{"formula": "Mn2RhO6", "sg": "P-31m", "xc": "r²SCAN", "calculated density [g/cm³]": 6.06, "energy of cohesion [eV atom⁻¹]": 4.82, "density of states at the Fermi energy [per eV per atom]": 0.242}
{"formula": "titanium cobalt zinc carbide (Ti₅Co₂ZnC₅)", "sg": "P4/mmm", "case": "double counting: fixed, bands: pbesol, kelvin: 600", "xc": "PBEsol+DMFT at 600 K with a fixed double counting", "magnetic-ion contribution to the states at the poorer edge of the DMFT gap (0 if there is no gap or a wide band sets it) [%]": 0.00}
{"formula": "scandium magnesium silicide (ScMg₂Si₂)", "sg": "P4/mbm", "xc": "r²SCAN", "volume per atom [Å³ per atom]": 19}
{"formula": "Fe₂GeO₅", "sg": "P1̄", "xc": "HSE", "formation enthalpy [eV atom⁻¹]": -1.7}